{"formula": "organosilicate glass (SiCOH) with 25% of its bridges as Si-CH2-Si (Si32C16O48H32 model)", "case": "one NH3 molecule, at rest in the lowest-energy site of one cell, centered 2.53 Å from the nearest atom of the pristine glass, shortest contact H–O 2.44 Å", "xc": "r2SCAN+rVV10", "remark": "the glass is a bond-switching model", "sum of the net Bader charges of the molecule's atoms [e]": 0.01, "length of the molecule's longest bond [Å]": 1.020, "maximum atomic displacement of the glass [Å]": 0.07, "host strain energy [eV]": 0.01}
{"formula": "amorphous sp²-bonded BN", "case": "one Cl2 molecule, at one cell's lowest site, centred 3.04 Å from the nearest atom of the undisturbed glass, closest contact Cl to B 3.05 Å, at rest", "xc": "r2SCAN+rVV10", "remark": "the glass is a bond-switching model; for the intact gas, which may also react with the glass", "sum of the net Bader charges of the molecule's atoms [e]": -0.05, "molecular bond length d [Å]": 1.995, "maximum atomic displacement of the glass [Å]": 0.11, "host strain energy [eV]": 0.07}
{"formula": "Al2O3 in the amorphous state", "case": "one N2 molecule, transition state at the bottleneck of one cell, ring of 5 Al and 5 O atoms, centered 0.79 Å from the nearest atom of the unperturbed glass, shortest N–Al distance 2.18 Å", "xc": "r2SCAN+rVV10", "remark": "a learned potential made the glass; bonds of the glass change; for the intact gas, which may also react with the glass; a lower path may be missing", "sum of the net Bader charges of the molecule's atoms [e]": -0.24, "molecular bond length d [Å]": 1.128, "maximum atomic displacement of the glass [Å]": 1.52, "host strain energy [eV]": 2.45, "residual deformation energy of the host after guest removal [eV]": 0.98}
{"formula": "hydrogenated amorphous silicon nitride (SiN:H) with 20% H (modelled as Si44N62H26)", "case": "one CO molecule, at one cell's bottleneck, centred 1.47 Å from the nearest atom of the undisturbed glass, closest contact C to H 1.99 Å, at the transition state", "xc": "r2SCAN+rVV10", "remark": "the glass is a bond-switching model; for the intact gas, which may also react with the glass; what the saddle joins is unconfirmed", "sum of the net Bader charges of the molecule's atoms [e]": -0.19, "molecular bond length d [Å]": 1.155, "maximum atomic displacement of the glass [Å]": 0.81, "host strain energy [eV]": 1.18}
{"formula": "silicon oxycarbide (amorphous, 9 at% C, 0 at% H, model formula Si42C10O64)", "case": "one CO2 molecule, single-cell bottleneck, center-to-nearest-atom distance 2.83 Å in the pristine glass, closest approach 2.84 Å between C and O, evaluated at the transition state", "xc": "r2SCAN+rVV10", "remark": "the glass is a bond-switching model; for the intact gas, which may also react with the glass; one of the path's saddles is unconfirmed, so the barrier may be too low", "sum of the net Bader charges of the molecule's atoms [e]": -0.01, "length of the molecule's longest bond [Å]": 1.169, "maximum atomic displacement of the glass [Å]": 0.04, "host strain energy [eV]": 0.01}
{"formula": "Si46N32C26H28 model of a-SiCN:H at 21 at% H", "case": "one HCl molecule, at rest in the lowest-energy site of one cell, centered 2.45 Å from the nearest atom of the pristine glass, shortest contact H–N 1.73 Å", "xc": "r2SCAN+rVV10", "remark": "the glass is a bond-switching model; bonds of the glass change; for the intact gas, which may also react with the glass; counted from a lower form of the glass", "sum of the net Bader charges of the molecule's atoms [e]": -0.09, "molecular bond length d [Å]": 1.366, "maximum atomic displacement of the glass [Å]": 0.58, "host strain energy [eV]": 0.13}
{"formula": "a-SiOCN (11 at.% H, Si40O40N18C10H14 supercell)", "case": "one CH4 molecule, at one cell's bottleneck, in a ring of 8 Si, 1 C, 2 N and 5 O atoms, centred 2.04 Å from the nearest atom of the undisturbed glass, closest contact H to H 1.89 Å, at the transition state", "xc": "r2SCAN+rVV10", "remark": "the glass is a bond-switching model", "sum of the net Bader charges of the molecule's atoms [e]": 0.00, "length of the molecule's longest bond [Å]": 1.091, "maximum atomic displacement of the glass [Å]": 0.26, "host strain energy [eV]": 0.17}
{"formula": "Si4O5N2 in the amorphous state", "case": "one HCl molecule, at rest in the lowest-energy site of one cell, centered 2.72 Å from the nearest atom of the pristine glass, shortest contact H–O 2.23 Å", "xc": "r2SCAN+rVV10", "remark": "a learned potential made the glass; for the intact gas, which may also react with the glass", "sum of the net Bader charges of the molecule's atoms [e]": 0.02, "molecular bond length d [Å]": 1.290, "maximum atomic displacement of the glass [Å]": 0.20, "host strain energy [eV]": 0.11}
{"formula": "hydrogenated amorphous Si network (H12Si108) in which 10% of the atoms are H", "case": "one triplet O2 molecule, at rest in the lowest-energy site of one cell, centered 2.22 Å from the nearest atom of the pristine glass, shortest contact O–H 2.35 Å", "xc": "r2SCAN+rVV10", "remark": "a learned potential made the glass; the search can miss sites where the gas takes an electron or reacts; for the intact gas, which may also react with the glass", "sum of the net Bader charges of the molecule's atoms [e]": -0.19, "fraction of the free-molecule spin retained on the molecule": 0.93, "molecular bond length d [Å]": 1.238, "maximum atomic displacement of the glass [Å]": 0.21, "host strain energy [eV]": 0.05}
{"formula": "Si36O75H6 model of amorphous SiO2 with a 1:6 OH-to-Si ratio", "case": "one HF molecule, at rest in the lowest-energy site of one cell, centered 1.65 Å from the nearest atom of the pristine glass, shortest contact H–O 1.55 Å", "xc": "r2SCAN+rVV10", "remark": "the glass is a bond-switching model", "sum of the net Bader charges of the molecule's atoms [e]": -0.04, "molecular bond length d [Å]": 0.973, "maximum atomic displacement of the glass [Å]": 0.83, "host strain energy [eV]": 0.13}
{"formula": "porous OSG low-k dielectric (SiCOH) with Si:CH3 = 3:2 (represented by Si27C18O45H54)", "case": "one NH3 molecule, solute at rest in its lowest-energy site in one amorphous cell, centred 2.71 Å from the nearest atom of the solute-free host, minimum solute–host separation r(H–H) = 2.30 Å", "xc": "r2SCAN+rVV10", "remark": "the glass is a bond-switching model", "sum of the net Bader charges of the molecule's atoms [e]": 0.00, "length of the molecule's longest bond [Å]": 1.021, "maximum atomic displacement of the glass [Å]": 0.21, "host strain energy [eV]": 0.02}
{"formula": "amorphous SiO2 structure of typical density obtained via bond-switching moves", "case": "one CO2 molecule, at the saddle point of the hop through one cell's limiting aperture, a ring window of 7 Si and 7 O atoms, centered 2.04 Å from the closest atom of the undeformed glass, nearest contact C–O 2.38 Å", "xc": "r2SCAN+rVV10", "remark": "the glass is a bond-switching model", "sum of the net Bader charges of the molecule's atoms [e]": -0.04, "length of the molecule's longest bond [Å]": 1.170, "maximum atomic displacement of the glass [Å]": 0.51, "host strain energy [eV]": 0.55}
{"formula": "Si36N22C28H54 model of a-SiCN:H at 39 at% H", "case": "one CO molecule, at one cell's bottleneck, in a ring of 12 Si, 5 C and 7 N atoms, centred 1.38 Å from the nearest atom of the undisturbed glass, closest contact C to H 2.02 Å, at the transition state", "xc": "r2SCAN+rVV10", "remark": "the glass is a bond-switching model; for the intact gas, which may also react with the glass", "sum of the net Bader charges of the molecule's atoms [e]": -0.05, "molecular bond length d [Å]": 1.139, "maximum atomic displacement of the glass [Å]": 1.18, "host strain energy [eV]": 0.69}
{"formula": "HfO2 in the amorphous state", "case": "one N2 molecule, at the saddle point of the hop through one cell's limiting aperture, a ring window of 5 Hf and 5 O atoms, centered 1.69 Å from the closest atom of the undeformed glass, nearest contact N–O 2.11 Å", "xc": "r2SCAN+rVV10", "remark": "a learned potential made the glass; bonds of the glass change; for the intact gas, which may also react with the glass; a lower path may be missing", "sum of the net Bader charges of the molecule's atoms [e]": -0.24, "molecular bond length d [Å]": 1.124, "maximum atomic displacement of the glass [Å]": 0.92, "host strain energy [eV]": 2.21}
{"formula": "borophosphosilicate glass (Si28B6P4O75, B:P:Si = 3:2:14)", "case": "one HCl molecule, TS at the diffusion bottleneck of one supercell, ring containing 5 Si, 1 B, 1 P and 7 O, centred 2.22 Å from the nearest atom of the undistorted network, closest approach H···O 2.19 Å", "xc": "r2SCAN+rVV10", "remark": "the glass is a bond-switching model; for the intact gas, which may also react with the glass", "sum of the net Bader charges of the molecule's atoms [e]": 0.03, "molecular bond length d [Å]": 1.287, "maximum atomic displacement of the glass [Å]": 0.57, "host strain energy [eV]": 0.54}
{"formula": "ZrO2 in the amorphous state", "case": "one H2 molecule, at rest in the lowest-energy site of one cell, centered 2.21 Å from the nearest atom of the pristine glass, shortest contact H–O 2.28 Å", "xc": "r2SCAN+rVV10", "remark": "a learned potential made the glass; bonds of the glass change; for the intact gas, which may also react with the glass", "sum of the net Bader charges of the molecule's atoms [e]": -0.01, "molecular bond length d [Å]": 0.748, "maximum atomic displacement of the glass [Å]": 0.34, "host strain energy [eV]": 0.08}
{"formula": "fluorosilicate glass (SiOF) with 7% F (modelled as Si36F8O68)", "case": "one triplet O2 molecule, at one cell's bottleneck, in a ring of 8 Si and 8 O atoms, centred 2.46 Å from the nearest atom of the undisturbed glass, closest contact O to O 2.63 Å, at the transition state", "xc": "r2SCAN+rVV10", "remark": "the glass is a bond-switching model; the search can miss sites where the gas takes an electron or reacts; the top is approximate, as no saddle converged", "sum of the net Bader charges of the molecule's atoms [e]": -0.02, "fraction of the free-molecule spin retained on the molecule": 0.99, "molecular bond length d [Å]": 1.226, "maximum atomic displacement of the glass [Å]": 0.29, "host strain energy [eV]": 0.13}
{"formula": "amorphous hydrogenated carbon (a-C:H) containing 36 at.% hydrogen (C96H54 model)", "case": "one NO molecule, single-cell bottleneck, center-to-nearest-atom distance 1.56 Å in the pristine glass, closest approach 1.91 Å between N and H, evaluated at the transition state", "xc": "r2SCAN+rVV10", "remark": "the glass is a bond-switching model; the search can miss sites where the gas takes an electron or reacts; the gas reacts beyond the saddle", "sum of the net Bader charges of the molecule's atoms [e]": -0.14, "fraction of the free-molecule spin retained on the molecule": 0.94, "molecular bond length d [Å]": 1.176, "maximum atomic displacement of the glass [Å]": 0.73, "host strain energy [eV]": 0.63}
{"formula": "phosphorus-doped oxide (PSG) with 1 P per 8 Si (Si32P4O74 cell)", "case": "one H2O molecule, at rest in the lowest-energy site of one cell, centered 2.3 Å from the nearest atom of the pristine glass, shortest contact H–O 2.00 Å", "xc": "r2SCAN+rVV10", "remark": "the glass is a bond-switching model", "sum of the net Bader charges of the molecule's atoms [e]": 0.02, "length of the molecule's longest bond [Å]": 0.987, "maximum atomic displacement of the glass [Å]": 0.42, "host strain energy [eV]": 1.02}
{"formula": "OSG (SiCOH) with one methyl group per three Si atoms (modeled as Si30C10O55H30)", "case": "one Cl2 molecule, at the saddle point of the hop through one cell's limiting aperture, a ring window of 9 Si and 9 O atoms, centered 2.11 Å from the closest atom of the undeformed glass, nearest contact Cl–O 2.58 Å", "xc": "r2SCAN+rVV10", "remark": "the glass is a bond-switching model; a lower path may be missing", "sum of the net Bader charges of the molecule's atoms [e]": -0.03, "molecular bond length d [Å]": 1.972, "maximum atomic displacement of the glass [Å]": 1.66, "host strain energy [eV]": 0.69}
{"formula": "organosilicate glass (SiCOH) with one methyl group to each Si (modelled as Si22C22O33H66)", "case": "one CO molecule, at one cell's bottleneck, centred 1.5 Å from the nearest atom of the undisturbed glass, closest contact O to H 2.38 Å, at the transition state", "xc": "r2SCAN+rVV10", "remark": "the glass is a bond-switching model", "sum of the net Bader charges of the molecule's atoms [e]": -0.02, "molecular bond length d [Å]": 1.138, "maximum atomic displacement of the glass [Å]": 2.09, "host strain energy [eV]": 0.44}
{"formula": "amorphous La2O3", "case": "one H2O molecule, at one cell's lowest site, centred 2.51 Å from the nearest atom of the undisturbed glass, closest contact H to O 1.54 Å, at rest", "xc": "r2SCAN+rVV10", "remark": "a learned potential made the glass; for the intact gas, which may also react with the glass", "sum of the net Bader charges of the molecule's atoms [e]": -0.12, "length of the molecule's longest bond [Å]": 1.035, "maximum atomic displacement of the glass [Å]": 0.31, "host strain energy [eV]": 0.38}
{"formula": "HfSiO4 in the amorphous state", "case": "one N2 molecule, at rest in the lowest-energy site of one cell, centered 2.97 Å from the nearest atom of the pristine glass, shortest contact N–O 2.84 Å", "xc": "r2SCAN+rVV10", "remark": "a learned potential made the glass", "sum of the net Bader charges of the molecule's atoms [e]": -0.03, "molecular bond length d [Å]": 1.112, "maximum atomic displacement of the glass [Å]": 0.04, "host strain energy [eV]": 0.01}
{"formula": "Al3O3N in the amorphous state", "case": "one H2 molecule, transition-state structure in a ring of 4 Al, 1 N and 3 O atoms at the bottleneck of a single cell, with a closest contact of 1.60 Å (H–O), centered 0.94 Å from the nearest atom in the unperturbed amorphous network", "xc": "r2SCAN+rVV10", "remark": "a learned potential made the glass; bonds of the glass change; for the intact gas, which may also react with the glass", "sum of the net Bader charges of the molecule's atoms [e]": -0.07, "molecular bond length d [Å]": 0.759, "maximum atomic displacement of the glass [Å]": 1.00, "host strain energy [eV]": 1.09, "residual deformation energy of the host after guest removal [eV]": 0.25}
{"formula": "TiO2 in the amorphous state", "case": "one H2 molecule, at rest in the lowest-energy site of one cell, centered 2.49 Å from the nearest atom of the pristine glass, shortest contact H–O 2.33 Å", "xc": "r2SCAN+rVV10", "remark": "a learned potential made the glass", "sum of the net Bader charges of the molecule's atoms [e]": 0.01, "molecular bond length d [Å]": 0.748, "maximum atomic displacement of the glass [Å]": 0.10, "host strain energy [eV]": 0.04}
{"formula": "a-SiC:H (42 at.% H, Si40C44H60)", "case": "one CO molecule, at rest in the lowest-energy site of one cell, centered 2.84 Å from the nearest atom of the pristine glass, shortest contact O–H 2.60 Å", "xc": "r2SCAN+rVV10", "remark": "the glass is a bond-switching model; for the intact gas, which may also react with the glass", "sum of the net Bader charges of the molecule's atoms [e]": -0.02, "molecular bond length d [Å]": 1.138, "maximum atomic displacement of the glass [Å]": 0.05, "host strain energy [eV]": 0.00}